Calculated properties

Formula	Space group	Theory	Magnetization M [Bohr magnetons per atom]
WC-type OsB	-	PBEsol	0.00
tetragonal MgHfGa2	P4/mmm	PBEsol	0.00
Bi2S5	Ama2	r²SCAN+rVV10	0.00
orthorhombic Ca2YSi5	Amm2	r²SCAN+rVV10	0.00
monoclinic Li2NiGeO4	P2/c	r²SCAN	0.00
tetragonal AgAlSi2As4	I-4	r²SCANh	0.00
rhombohedral Ca3Y2Te2SeS2	R3m	r²SCAN	0.00
orthorhombic SiO2	Fddd	r²SCAN	0.00
trigonal SnSi5	P-3m1	r²SCAN	0.00
tetragonal Ir2Pt6BeSi3	P-4m2	r²SCAN	0.00
MgSb2Se4	R-3m	r²SCAN	0.00
(C2H6)(CH4)(HCl)2(PCl2F)	P1	r²SCAN+rVV10	0.00
tetragonal ZnGa3	P42/mnm	r²SCAN	0.00
LaSb9As	P4/nmm	r²SCAN+rVV10	0.00
orthorhombic LiAg2SbS4	Pmn21	r²SCAN	0.00
orthorhombic HfO2	Pca21	r²SCAN	0.00
monoclinic Li5SiSb4	C2/m	r²SCAN	0.00
MoPd3Pt3	P63/m	r²SCAN	0.00
GaSn2Br5	I4/mcm	r²SCAN+rVV10	0.00
tetragonal Mg2CuAgSb2	I-4c2	r²SCAN	0.00
Be3CoS4	P3m1	r²SCAN	0.00
pyrochlore In2Ge2O7	-	r²SCAN	0.00
beta-BiAsO4	-	r²SCAN+rVV10	0.00
CaIr2Si2	I4/mmm	r²SCAN	0.00
rhombohedral CaAlZr6N8	R3m	r²SCAN	0.00
bcc W	-	r²SCAN	0.00
cubic BeB7P8	F-43m	r²SCAN	0.00
Bi2SeS2	R-3m	r²SCAN+rVV10	0.00
AcZnAsO	Cmcm	HSE06	0.00
orthorhombic Sc3Re2GeB2	Fmm2	r²SCAN	0.04
trigonal CuBeSi3	P3m1	r²SCAN	0.00
trigonal NiAu3O6	P3121	r²SCAN+U	0.10